First-principles data

| Compound | Symmetry | Method | Density ρ [g/cm³] | ΔE vs. competing phases [meV atom⁻¹] | E_coh [eV per atom] | N(EF) [per eV per atom] |
|---|---|---|---|---|---|---|
| Ti2BN | Cmcm | r2SCAN | 4.96 | 19 | 6.53 | 0.34 |
| S4SiY5 | I4/m | r2SCAN | 4.53 | 0 | 5.76 | 0.34 |